Computed values

Compound; Symmetry; System; Functional; Result
Mo₂RuAg; P4mm; -; HSE06; "electronic DOS in a window of about ±0.2 eV centered on the Fermi energy 0.605 states/eV per atom; mean Fermi velocity ⟨vF⟩ 3.590 10⁵ m/s"
CdSn; Pm-3m; -; HSE03; electronic DOS in a window of about ±0.2 eV centered on the Fermi energy 0.437 states/eV per atom
ZrVSn; I4/mmm; -; r2SCAN+SOC; electronic DOS in a window of about ±0.2 eV centered on the Fermi energy 0.580 states/eV per atom
NbAu4; I4/m; -0.8% uniaxial strain along [001]; HSEsol; "electronic DOS in a window of about ±0.2 eV centered on the Fermi energy 0.602 states/eV per atom; E_strain 0.449 meV per atom; uniaxial stress (+ tensile, − compressive) -0.984 GPa"